{"compound": "copper molybdenum selenide (Cu2MoSe4)", "space_group": "P-42m", "method": "r2SCAN+rVV10", "electron effective mass m* [m_e]": 1.10}
{"compound": "calcium bismuth antimonide (Ca4Bi2Sb)", "space_group": "I-42d", "method": "r2SCAN+rVV10", "formation energy [eV atom⁻¹]": -1.1}
{"compound": "alpha-zirconium sulphate", "method": "hybrid DFT (HSE06)", "calculated smallest valence-to-conduction band separation at the same k-point [eV]": 5.51, "calculated E_g (with SOC) [eV]": 5.49}
{"compound": "KIrCl6", "space_group": "C2/c", "method": "hybrid DFT (HSE06)", "calculated electronic band gap [eV]": 1.2}
{"compound": "Zr-Co-Ni compound Zr2CoNi", "space_group": "P-1", "method": "DFT (r2SCAN)", "magnitude of the Ni quadrupole coupling constant [MHz]": 13.6, "highest nuclear quadrupole resonance frequency of nickel [MHz]": 6.95}
{"compound": "EuMg2Si2", "space_group": "I4/mmm", "method": "DFT (r2SCAN)", "worst-axis ρ_0λ [×10⁻¹⁶ Ω m²]": 29.7, "spin polarization of the current [%]": 32}
{"compound": "CaZn3Al4", "space_group": "P4/mmm", "method": "DFT (r2SCAN)", "plasma energy [eV]": 5.58, "√⟨v_F²⟩ [×10⁵ m/s]": 9.02, "electrical resistivity times electron MFP [×10⁻¹⁶ Ω m²]": 15.2, "ω_p,min [eV]": 3.86, "max. plasma freq. [eV]": 6.26, "resistivity × MFP along the best axis [×10⁻¹⁶ Ω m²]": 12.4}
{"compound": "Cl6GeMgPb", "space_group": "P-31c", "method": "r2SCAN+rVV10", "V/N [A^3/atom]": 26}
{"compound": "Sr-Ca-Mg-Ag compound SrCaMgAg", "space_group": "F-43m", "method": "DFT (r2SCAN)", "interband imaginary permittivity ε″ at 3 eV": 5.1, "interband imaginary permittivity ε″ at 5 eV": 2.1}
{"compound": "thallium nickel iridium oxide (Tl2NiIrO6)", "space_group": "C2/m", "method": "r2SCAN+U", "magnetic moment [Bohr magnetons per atom]": 0.0}
{"compound": "C11H14ClN3O2S", "space_group": "P-1", "method": "r2SCAN+rVV10", "stiffness coefficient c44 [GPa]": 3.4, "stiffness coefficient c55 [GPa]": 3.3, "stiffness coefficient c66 [GPa]": 8.9, "stiffness coefficient c14 [GPa]": -0.1, "stiffness coefficient c15 [GPa]": -1.2, "stiffness coefficient c16 [GPa]": 6.5}
{"compound": "H6HfLi2O6", "space_group": "R-3", "method": "r2SCAN+rVV10", "energy above hull (E_hull) [meV/atom]": 47, "crystal binding energy relative to isolated atoms [eV atom⁻¹]": 4.57, "volumetric mass density [g cm⁻³]": 4.11, "ΔE_f with SOC [eV atom⁻¹]": -1.836}